1. barium calcium niobate [P-3m1, no. 164]: r²SCANh ion-clamped dielectric constant 4.21, lowest zone-centre optical mode frequency 71 cm⁻¹, highest phonon frequency at Γ with the non-analytical term correction 835 cm⁻¹
2. Li2ZrTeO6 [R3]: DFT-r2SCAN ion-clamped dielectric constant 3.97, lowest zone-centre optical mode frequency 178 cm⁻¹, highest phonon frequency at Γ with the non-analytical term correction 831 cm⁻¹, average frequency of the IR-active modes 225 cm⁻¹
3. double perovskite NiMnSc₂O₆: HSE06, on the structure from r²SCAN+U ion-clamped dielectric constant 5.52
4. K2Ta4O11 [R-3c]: r²SCANh ion-clamped dielectric constant 4.61, lowest zone-centre optical mode frequency 64 cm⁻¹, highest phonon frequency at Γ with the non-analytical term correction 915 cm⁻¹
5. K2Cd2Ge2O7 [P-31m]: PBE0 ion-clamped dielectric constant 3.24, lowest zone-centre optical mode frequency 24 cm⁻¹, highest phonon frequency at Γ with the non-analytical term correction 931 cm⁻¹
6. Bi2MgMnO6 [R3]: HSE06, on the structure from r²SCAN+U ion-clamped dielectric constant 6.03
7. In₂TeS₂ [I4₁md, no. 109]: DFT-r2SCAN ion-clamped dielectric constant 5.52
8. Cd₃BeTe₄ [I-42m, no. 121]: HSEsol ion-clamped dielectric constant 7.21, lowest zone-centre optical mode frequency 44 cm⁻¹, highest phonon frequency at Γ with the non-analytical term correction 446 cm⁻¹
9. potassium strontium sulfate [R-3m, no. 166]: DFT-r2SCAN ion-clamped dielectric constant 2.48, highest phonon frequency at Γ with the non-analytical term correction 1210 cm⁻¹
10. dicalcium germanate [Cmcm, no. 63]: r²SCAN0 ion-clamped dielectric constant 2.89, lowest zone-centre optical mode frequency -102 cm⁻¹, highest phonon frequency at Γ with the non-analytical term correction 876 cm⁻¹
11. Rb2BaO2 [Pbcn]: PBE0 ion-clamped dielectric constant 3.02, lowest zone-centre optical mode frequency 29 cm⁻¹, highest phonon frequency at Γ with the non-analytical term correction 411 cm⁻¹
12. Ra₂MgO₃ [Immm, no. 71]: DFT-r2SCAN ion-clamped dielectric constant 4.08
13. SrNd₃Ni₂O₈ [Amm2, no. 38]: PBEsol+U, on the structure from r²SCAN+U ion-clamped dielectric constant 9.61
14. Sr3(BO3)2 [R-3c]: DFT-r2SCAN ion-clamped dielectric constant 2.94, lowest zone-centre optical mode frequency 48 cm⁻¹, highest phonon frequency at Γ with the non-analytical term correction 1329 cm⁻¹, average frequency of the IR-active modes 158 cm⁻¹, lowest principal value of static ε_r 8.33
15. V₃O₇(OH) [P2₁/m, no. 11]: DFT-r2SCAN ion-clamped dielectric constant 4.83
16. CuHgMn₂O₆ [C2/m, no. 12]: HSE06, on the structure from r²SCAN+U ion-clamped dielectric constant 5.11
17. β-tellurium(VI) oxide: DFT-HSE06 ion-clamped dielectric constant 4.13, lowest zone-centre optical mode frequency 237 cm⁻¹, highest phonon frequency at Γ with the non-analytical term correction 918 cm⁻¹
18. Sr₃GeO₅ [P4/ncc, no. 130]: r²SCAN0 ion-clamped dielectric constant 3.06, lowest zone-centre optical mode frequency 48 cm⁻¹, highest phonon frequency at Γ with the non-analytical term correction 840 cm⁻¹
19. tristrontium aluminate [R-3, no. 148]: PBE0 ion-clamped dielectric constant 2.90, lowest zone-centre optical mode frequency -82 cm⁻¹, highest phonon frequency at Γ with the non-analytical term correction 937 cm⁻¹
20. wolframite-type zinc tungsten oxide: r²SCANh ion-clamped dielectric constant 4.60, lowest zone-centre optical mode frequency 88 cm⁻¹, highest phonon frequency at Γ with the non-analytical term correction 923 cm⁻¹
21. pseudowollastonite (CaSiO3) [C2/c]: DFT-r2SCAN ion-clamped dielectric constant 2.73
22. delta-strontium metasilicate: DFT-r2SCAN ion-clamped dielectric constant 2.73, lowest optical phonon frequency 56 cm⁻¹, highest phonon frequency at Γ with the non-analytical term correction 1085 cm⁻¹, dielectric factor 1/ε∞ − 1/ε0 in the Fröhlich coupling 0.241
23. Li₂ZnNb₄O₁₂ [P1, no. 1]: DFT-r2SCAN ion-clamped dielectric constant 5.05, lowest zone-centre optical mode frequency 89 cm⁻¹, highest phonon frequency at Γ with the non-analytical term correction 910 cm⁻¹, ω_min of the polar optical modes 89 cm⁻¹, zero-frequency birefringence 2.08
24. rock-salt zinc(II) oxide [Fm-3m, no. 225]: B3LYP ion-clamped dielectric constant 4.48, lowest zone-centre optical mode frequency 199 cm⁻¹, highest phonon frequency at Γ with the non-analytical term correction 541 cm⁻¹ [measured: ZnO (P63mc): electronic permittivity 3.72]